compound	space group	system	functional	ionization energy [eV]
dicopper trioxide (Cu2O3)	#43	(010) surface, slab thickness = 8.9 Å	HSE06	7.88